Formula & Case & Functional & Remark & Result \\
\hline
amorphous Ga2O3 & Ga atom (bonded to 4 O at 1.83 to 1.94 Å), melt-quench model no. 3, without defects & LAK on r2SCAN geometries & such values missed their lab check; a learned potential made the glass & ⁷¹Ga C_Q 21.0 MHz \\
a-In–Ga–Zn–O with cation ratio In:Ga:Zn = 1:1:4 & Ga atom (bonded to 4 O; 3.79 Å from the defect) at an O vacancy (charge +2; the missing O was bonded to 1 In, 1 Ga and 2 Zn; nearest metals Ga at 2.0 Å, Zn at 2.1 Å, Zn at 2.6 Å, In at 2.7 Å and Zn at 3.2 Å) & LAK on r2SCAN geometries & such values missed their lab check; a learned potential made the glass; includes a lasting rearrangement of the glass & ⁷¹Ga C_Q 21.2 MHz \\
reduced-density amorphous InGaZnO4 (ρ = 4.75 g cm⁻³) & Ga atom (bonded to 4 O at 1.81 to 1.88 Å), melt-quench model no. 3, without defects & r²SCAN & such values missed their lab check; a learned potential made the glass; the sign means little, as η is near 1 & ⁷¹Ga C_Q -8.9 MHz; asymmetry ηQ of the quadrupole coupling tensor 0.95 \\
amorphous In-Ga oxide (In:Ga = 1:1) & Ga atom (bonded to 5 O at 1.89 to 2.09 Å), defect-free, quenched sample 3 & r2SCAN with semicore states & such values missed their lab check; a learned potential made the glass & ⁷¹Ga C_Q -14.3 MHz \\
a-In–Ga–Zn–O with cation ratio In:Ga:Zn = 2:1:1 & Ga atom (bonded to 5 O at 1.85 to 2.32 Å), melt-quench model no. 1, without defects & r2SCAN with semicore states & such values missed their lab check; a learned potential made the glass & ⁷¹Ga C_Q -19.3 MHz \\
a-In–Ga–Zn–O with cation ratio In:Ga:Zn = 2:3:1 & Ga atom (with a share of the trapped electrons; neighbours O at 1.86, 1.91 and 1.92 Å; nearest metal Ga at 2.40 Å; 3.16 Å from the defect) at interstitial H (charge -1; as a hydroxyl; nearest metals Zn at 2.5 Å, Ga at 2.5 Å, Ga at 2.6 Å, Ga at 2.8 Å and Ga at 3.2 Å) & HSE06 on r2SCAN geometries & such values missed their lab check; a learned potential made the glass; metals trap two of the electrons, and in HSE06 such forms are almost never as stable as charge +1 & ⁷¹Ga C_Q -27.6 MHz; asymmetry ηQ of the quadrupole coupling tensor 0.17 \\
a-In–Ga–Zn–O with cation ratio In:Ga:Zn = 1:3:2 & Ga atom (bonded to 4 O; 2.70 Å from the defect) at interstitial H (charge -1; as H on metal; nearest metals In at 1.8 Å, Ga at 2.7 Å, Ga at 2.7 Å, Zn at 2.8 Å and Zn at 2.9 Å) & HSE06 on r2SCAN geometries & such values missed their lab check; a learned potential made the glass; usually not the lowest form at this charge & ⁷¹Ga C_Q -13.1 MHz \\
a-GaZnO (Ga:Zn = 5:1) & Ga atom (bonded to 4 O at 1.84 to 1.94 Å), melt-quench model no. 2, without defects & HSE06 on r2SCAN geometries & such values missed their lab check; a learned potential made the glass & ⁷¹Ga C_Q 18.9 MHz \\
amorphous In-Ga-Zn oxide (In:Ga:Zn = 2:1:3) & Ga atom (bonded to 5 O; 2.48 Å from the defect) at interstitial H (charge +1; as a hydroxyl; nearest metals Zn at 2.3 Å, Zn at 2.4 Å, Ga at 2.5 Å, In at 2.9 Å and In at 2.9 Å) & LAK on r2SCAN geometries & such values missed their lab check; a learned potential made the glass; the sign means little, as η is near 1 & ⁷¹Ga C_Q 24.9 MHz \\
a-In–Ga–Zn–O with cation ratio In:Ga:Zn = 1:3:6 & Ga atom (bonded to 4 O; to 5 O without the defect; 3.23 Å from the defect) at interstitial H (charge +1; as a hydroxyl; nearest metals Zn at 2.4 Å, Zn at 2.5 Å, Zn at 2.6 Å, Zn at 2.8 Å and Zn at 2.9 Å) & r²SCAN & such values missed their lab check; a learned potential made the glass; includes a lasting rearrangement of the glass & ⁷¹Ga C_Q 23.4 MHz; asymmetry ηQ of the quadrupole coupling tensor 0.50 \\
amorphous In-Ga-Zn oxide (In:Ga:Zn = 3:1:2) & Ga atom (bonded to 4 O; 2.49 Å from the defect) at an O vacancy holding two H (charge +2; as one H on metal and a hydroxyl; the missing O was bonded to 2 In, 1 Ga and 1 Zn; nearest metals In at 2.0 Å, In at 2.2 Å, Ga at 2.2 Å, Zn at 2.9 Å and Ga at 3.4 Å) & LAK on r2SCAN geometries & such values missed their lab check; a learned potential made the glass & ⁷¹Ga C_Q -12.0 MHz \\
a-In–Ga–Zn–O with cation ratio In:Ga:Zn = 5:1:3 & Ga atom (bonded to 5 O at 1.86 to 2.09 Å), melt-quench model no. 3, without defects & LAK on r2SCAN geometries & such values missed their lab check; a learned potential made the glass & ⁷¹Ga C_Q -25.1 MHz \\
a-GaZnO (Ga:Zn = 2:1) & Ga atom (bonded to 4 O at 1.83 to 1.85 Å), melt-quench model no. 2, without defects & r2SCAN with semicore states & such values missed their lab check; a learned potential made the glass & ⁷¹Ga C_Q 9.8 MHz \\
a-In–Ga–Zn–O with cation ratio In:Ga:Zn = 1:4:1 & Ga atom (bonded to 4 O; 3.35 Å from the defect) at an O vacancy holding one H (charge -1; as H on metal; the missing O was bonded to 1 In and 2 Ga; nearest metals Ga at 1.5 Å, In at 1.6 Å, Ga at 2.3 Å, Ga at 3.3 Å and Zn at 3.6 Å) & HSE06 on r2SCAN geometries & such values missed their lab check; a learned potential made the glass; metals trap two of the electrons, and in HSE06 such forms are almost never as stable as charge +1; the sign means little, as η is near 1 & ⁷¹Ga C_Q 14.8 MHz \\
a-In–Ga–Zn–O with cation ratio In:Ga:Zn = 3:2:1 & Ga atom (bonded to 4 O at 1.84 to 1.89 Å), melt-quench model no. 1, without defects & r2SCAN with semicore states & such values missed their lab check; a learned potential made the glass & ⁷¹Ga C_Q 21.8 MHz \\
a-InGaO (In:Ga = 1:2) & Ga atom (bonded to 5 O at 1.87 to 2.04 Å), melt-quench model no. 2, without defects & HSE06 on r2SCAN geometries & such values missed their lab check; a learned potential made the glass & ⁷¹Ga C_Q -13.6 MHz \\
a-In–Ga–Zn–O with cation ratio In:Ga:Zn = 1:1:2 & Ga atom (bonded to 4 O at 1.82 to 1.95 Å), melt-quench model no. 1, without defects & r2SCAN with semicore states & such values missed their lab check; a learned potential made the glass & ⁷¹Ga C_Q -23.1 MHz \\
amorphous In-Ga-Zn oxide (In:Ga:Zn = 1:2:1) & Ga atom (bonded to 6 O; 3.80 Å from the defect) at an O vacancy holding one H (charge +1; as H on metal; the missing O was bonded to 1 In, 2 Ga and 1 Zn; nearest metals Ga at 1.8 Å, In at 2.0 Å, Ga at 2.5 Å, Zn at 2.6 Å and Ga at 3.7 Å) & HSE06 on r2SCAN geometries & such values missed their lab check; a learned potential made the glass & ⁷¹Ga C_Q 17.5 MHz \\
a-InGaO (In:Ga = 1:5) & Ga atom (bonded to 4 O; 3.71 Å from the defect) at an O vacancy holding one H (charge -1; as H on metal; the missing O was bonded to 3 Ga; nearest metals Ga at 1.9 Å, Ga at 2.0 Å, Ga at 2.6 Å, Ga at 3.2 Å and Ga at 3.4 Å) & HSE06 on r2SCAN geometries & such values missed their lab check; a learned potential made the glass; metals trap two of the electrons, and in HSE06 such forms are almost never as stable as charge +1 & ⁷¹Ga C_Q -16.3 MHz \\
amorphous In-Ga-Zn oxide (In:Ga:Zn = 2:2:1) & Ga atom (neighbours O at 1.85, 1.88, 1.91 and 2.01 Å; H at 1.63 Å; nearest metal In at 2.98 Å; 1.63 Å from the defect) at interstitial H (charge -1; as H on metal; nearest metals Ga at 1.6 Å, In at 1.9 Å, Ga at 2.7 Å, Zn at 3.1 Å and Ga at 3.2 Å) & HSE06 on r2SCAN geometries & such values missed their lab check; a learned potential made the glass; usually not the lowest form at this charge & ⁷¹Ga C_Q -17.0 MHz; asymmetry ηQ of the quadrupole coupling tensor 0.09 \\
a-In–Ga–Zn–O with cation ratio In:Ga:Zn = 4:1:1 & Ga atom (bonded to 4 O; 3.94 Å from the defect) at an O vacancy holding one H (charge +1; as H on metal; the missing O was bonded to 1 In and 2 Ga; nearest metals Ga at 1.8 Å, In at 2.3 Å, Ga at 2.7 Å, In at 3.6 Å and In at 3.6 Å) & r²SCAN & such values missed their lab check; a learned potential made the glass & ⁷¹Ga C_Q 22.2 MHz; asymmetry ηQ of the quadrupole coupling tensor 0.69 \\
a-In–Ga–Zn–O with cation ratio In:Ga:Zn = 2:1:2 & Ga atom (bonded to 4 O at 1.83 to 1.87 Å), melt-quench model no. 3, without defects & r2SCAN with semicore states & such values missed their lab check; a learned potential made the glass; the sign means little, as η is near 1 & ⁷¹Ga C_Q -10.1 MHz \\